reaction Mo((CH3)3CN)2(N(CH3)2)2* → Mo((CH3)3CN)2(N(CH3)2)* + N(CH3)2* on Mo(110) precovered with 4.6 CO per nm², 1.75 nm² cell; harmonic transition-state theory on RPBE//rev-vdW-DF2 (remark: any barrier to entering the layer is left out; may be too fast, as any rise to the separated fragments isn't counted); log10 of the unblocked reaction probability per gas-surface encounter at 300 °C (no blocking by the layer): -15.5
reaction Ru(CH2CHCHCH2)(PhEt)* → Ru(CH2CHCCH2)(PhEt)* + H* on Ru(10-15) precovered with 5.9 NH per nm², 1.69 nm² cell, PhEt: ethylbenzene; harmonic transition-state theory on RPBE//rev-vdW-DF2 (remark: the layer rearranges into a higher form than its reference, and a lower one may exist; the search may have missed a lower arrangement of the layer; may be too fast, as any rise to the separated fragments isn't counted); log10 of the unblocked reaction probability per gas-surface encounter at 300 °C (no blocking by the layer): -20.9
the reaction Ir(MeCp)(cod)* → Ir(cyclo[CCH2CH2CHCHCH2CH2CH])(MeCp)* + H* on Ir(111) precovered with 3.7 NH per nm², 1.61 nm² cell, cod: 1,5-cyclooctadiene; harmonic transition-state theory on r²SCAN+rVV10//rev-vdW-DF2 (remark: the same calculation in rev-vdW-DF2 missed its lab check on clean surfaces' barriers; the layer has a lower arrangement that the search missed; the search may have missed a lower arrangement of the layer; any barrier to entering the layer is left out; may be too fast, as any rise to the separated fragments isn't counted); log10 of the unblocked reaction probability per gas-surface encounter at 300 °C (no blocking by the layer): -0.9
reaction NiCp2* → Ni(Cp)* + (Cp)* on Ni/Si-terminated NiSi(111) precovered with 2.6 N(CH3)2 per nm², 1.54 nm² cell; harmonic transition-state theory on RPBE//rev-vdW-DF2 (remark: any barrier to entering the layer is left out; only an estimate, as no saddle converged; may be too fast, as any rise to the separated fragments isn't counted); log10 of the unblocked reaction probability per gas-surface encounter at 300 °C (no blocking by the layer): -26.1
transfer of one chlorine atom from Al(CH3)2Cl* to the surface, leaving Al(CH3)2*, on CoAl(110) (Al/Co-terminated, 6.6 preadsorbed CO/nm²), 0.91 nm² cell; harmonic transition-state theory on r²SCAN+rVV10//rev-vdW-DF2 (remark: the same calculation in rev-vdW-DF2 missed its lab check on clean surfaces' barriers; any barrier to entering the layer is left out; the slab's lower magnetic state isn't used; may be too fast, as any rise to the separated fragments isn't counted); log10 of the unblocked reaction probability per gas-surface encounter at 300 °C (no blocking by the layer): -0.7
the reaction AlH3(N(CH3)3)* → AlH2(N(CH3)3)* + H* on Al-terminated RuAl(100) precovered with 13.0 F per nm², 1.07 nm² cell; harmonic transition-state theory on RPBE//rev-vdW-DF2 (remark: the surface itself rearranges; the layer rearranges into a higher form than its reference, and a lower one may exist; no saddle, as the path falls straight to the products; may be too fast, as any rise to the separated fragments isn't counted); log10 of the unblocked reaction probability per gas-surface encounter at 300 °C (no blocking by the layer): -0.8
reaction Cu(hfac)(cod)* → Cu(CF3C(O)CC(CF3)O)(cod)* + H* on Al-terminated θ-CuAl2(001) precovered with 1.6 hfac per nm², 1.83 nm² cell, cod: 1,5-cyclooctadiene, hfac: hexafluoroacetylacetonate; harmonic transition-state theory on r²SCAN+rVV10//rev-vdW-DF2 (remark: the same calculation in rev-vdW-DF2 missed its lab check on clean surfaces' barriers; the surface itself rearranges; the layer rearranges into a higher form than its reference, and a lower one may exist; may be too fast, as any rise to the separated fragments isn't counted); log10 of the unblocked reaction probability per gas-surface encounter at 300 °C (no blocking by the layer): -0.1
the reaction Pt(CH3)3(Cp)* → Pt(CH3)3* + (Cp)* on Si-terminated PtSi(011) (axes b < a < c) precovered with 17.7 Pt per nm², 1.58 nm² cell; harmonic transition-state theory on rev-vdW-DF2 (remark: this method missed its lab check on clean surfaces' barriers; the barrier may be far too high, as the path may not begin at the reactant's lowest pose; the surface itself rearranges; may be too fast, as any rise to the separated fragments isn't counted); log10 of the probability of reaction per surface impingement from the gas at 300 °C: 0.0